DFT results

At the r2SCAN level, Ta₅Nb₄Al (C2/m) shows a plasma energy of 3.22 eV, a Fermi velocity vF (rms) of 2.74 ×10⁵ m/s, an electrical resistivity times electron MFP of 14.6 ×10⁻¹⁶ Ω m², a smallest principal plasma frequency of 2.84 eV, a largest principal plasma frequency of 3.65 eV and a figure of merit ρλ along the optimal transport axis of 11.7 ×10⁻¹⁶ Ω m².
According to r2SCAN, La2Ni4BiAs3 (P-4m2) has a lanthanum 5d occupation number per atom of 2.3, a lanthanum 4f occupation number per atom of 0.2, an EF-referenced center of mass of the occupied La 4f partial DOS of -1.85 eV, a nickel 3d occupation number per atom of 8.9, an EF-referenced center of mass of the occupied Ni 3d partial DOS of -1.86 eV and a bismuth 6s occupation number per atom of 1.7.
According to r2SCAN, Pd₂SnSb (Pmma) has an ε2 at 0.5 eV excluding the intraband (Drude) term of 58, an ε2 at 0.75 eV excluding the intraband (Drude) term of 48, an ε2 at 1 eV excluding the intraband (Drude) term of 40, an ε2 at 1.25 eV excluding the intraband (Drude) term of 28, an ε2 at 1.5 eV excluding the intraband (Drude) term of 20 and an ε2 at 2 eV excluding the intraband (Drude) term of 15.
According to r²SCAN+rVV10, C₁₂H₉InO₆ (Pmc2₁) has an indium 5s occupation number per atom of 0.6, a normalized first moment of the occupied In 5s projected density of states about the VBM of -6.30 eV, an indium 5p occupation number per atom of 0.8, a normalized first moment of the occupied In 5p projected density of states about the VBM of -5.09 eV, a hydrogen 1s occupation number per atom of 0.6 and a normalized first moment of the occupied H 1s projected density of states about the VBM of -6.45 eV.